La2MnPt4Si3 (No. 115); r2SCAN meta-GGA; rigidity modulus 46.5 GPa; elastic modulus 126 GPa; Poisson's ratio (μ) 0.35; theoretical density 10.7 g/cm3; bulk modulus B 143 GPa; Ranganathan–Ostoja-Starzewski anisotropy index 1.0
Co4RhS8 (No. 12); r2SCAN meta-GGA; rigidity modulus 47.5 GPa; elastic modulus 121 GPa; Poisson's ratio (μ) 0.28; theoretical density 4.93 g/cm3; bulk modulus B 84.8 GPa; Ranganathan–Ostoja-Starzewski anisotropy index 0.88
Sn4OF6 (No. 19); r2SCAN meta-GGA; rigidity modulus 9.9 GPa; elastic modulus 23.8 GPa; Poisson's ratio (μ) 0.20; theoretical density 4.67 g/cm3; bulk modulus B 13.0 GPa; Ranganathan–Ostoja-Starzewski anisotropy index 0.65
Y2NiAu (P21/m); r2SCAN meta-GGA; rigidity modulus 22.9 GPa; elastic modulus 63.2 GPa; Poisson's ratio (μ) 0.38; theoretical density 8.17 g/cm3; bulk modulus B 85.8 GPa; Ranganathan–Ostoja-Starzewski anisotropy index 0.56